First-principles data

HSE06 hybrid DFT run on PbZrO3 (space group Pbam, No. 55), Li_Pb defect, 4g Wyckoff position, first coordination shell of 4 oxygen atoms at an average distance of 2.50 Å finished: distance from the Li atom to its nearest neighbour, O (charge +3) = 1.99 Å, displacement of the Li atom from the lattice site (charge +3) = 0.75 Å, distance from the Li atom to its nearest neighbour, O (charge -1) = 1.93 Å, displacement of the Li atom from the lattice site (charge -1) = 0.81 Å
HSE06 hybrid DFT run on tetragonal BaTiO3 (space group P4mm, No. 99), Li_i defect (remark: the perfect host is probably unstable at 0 K) finished: distance from the Li atom to its nearest neighbour, O (charge +1) = 1.91 Å